In3Cu2Co2Sb3 [P3m1] / DFT-PBEsol / calculated Eg 0.00 eV
BaCa2Ag3O6 [C2/m, No. 12], using the BaSr2Ag3O6 cell parameters / DFT-HSE06 / calculated Eg 0.00 eV
tetragonal Nb5Ge3 / DFT-HSE06 / calculated Eg 0.00 eV [expt.: band gap = 0 eV (a metal, no gap)]
Nb2ReTe6 [C2/m, No. 12] / TM / calculated Eg 0.00 eV